{"compound": "Ba-Sn compound Ba3Sn2", "space_group": "P43212, no. 96", "system": "(102) facet, Ba termination above Ba and 2 Ba", "method": "r²SCAN", "surface energy [J/m2]": 0.51}
{"compound": "PdS2O8", "space_group": "C2/m, no. 12", "system": "(100) facet, O termination above S, O and 2 O", "method": "r2SCAN+rVV10", "surface energy [J/m2]": 0.16}
{"compound": "ordered Ta0.5Nb0.5C", "space_group": "R-3m, no. 166", "system": "(0001) facet, a half-occupied layer of Nb termination above C", "method": "r²SCAN", "surface energy [J/m2]": 3.45}
{"compound": "CuCoF4 (copper cobalt fluoride)", "space_group": "Cmmm, no. 65", "system": "(111) facet, 2 F termination above CuCo", "method": "r2SCAN+U", "surface energy [J/m2]": 0.46}
{"compound": "dhcp lanthanum", "system": "(10-10) facet, a half-occupied layer of La termination above La", "method": "r²SCAN", "surface energy [J/m2]": 0.84}
{"compound": "ordered Ta0.5Nb0.5O2", "space_group": "C2/m, no. 12", "system": "(001) facet, O termination above Ta", "method": "r²SCAN", "surface energy [J/m2]": 0.94}
{"compound": "NiCuSb2", "space_group": "P-3m1", "system": "(0001) surface, ending in half a plane of Cu over Sb", "method": "r²SCAN", "surface energy [J/m2]": 0.85}
{"compound": "tantalum dioxide", "space_group": "P21/c, no. 14", "system": "(11-1) facet, O termination above O and Ta", "method": "r²SCAN", "surface energy [J/m2]": 1.33}